[DFT-PBEsol] BaTlSiH (space group P3m1): atomic volume = 23.0 Å^3/atom